{"formula": "KMn6O12", "sg": "I4/m", "xc": "r2SCAN+U, with HSE06's ε∞", "static dielectric constant": 13.5}
{"formula": "alpha-Y2TiO5", "xc": "HSE06", "static dielectric constant": 14.4}
{"formula": "bismuth orthoborate", "sg": "P2_1/c", "xc": "r2SCANh", "static dielectric constant": 16.2}
{"formula": "magnesium orthosilicate", "sg": "Fd-3m", "xc": "r2SCAN+U", "static dielectric constant": 7.5, "experimental value": "Mg2SiO4 (forsterite, Pnma): static permittivity 6.2 (298 K)"}
{"formula": "Rb2Zn3O4", "sg": "C2/c", "xc": "r²SCAN", "static dielectric constant": 9.5}
{"formula": "hexagonal lithium peroxide", "xc": "r2SCANh", "static dielectric constant": 8.5}
{"formula": "Ba3In2O6", "sg": "I4/mmm", "xc": "r²SCAN", "static dielectric constant": 22.2}
{"formula": "ZrSnF6", "sg": "P2/c", "xc": "PBE0", "static dielectric constant": 12.3}
{"formula": "cristobalite-type boron phosphate", "sg": "I-4", "xc": "HSE06", "static dielectric constant": 4.6}
{"formula": "NaFe2Mo3O12", "sg": "P-1", "xc": "r2SCAN+U, with HSE06's ε∞", "static dielectric constant": 9.7}
{"formula": "In2SiO5", "sg": "C2/c", "xc": "HSE06", "static dielectric constant": 10.8}
{"formula": "Cd3Al2Ge3O12 garnet", "xc": "r²SCAN", "static dielectric constant": 10.9}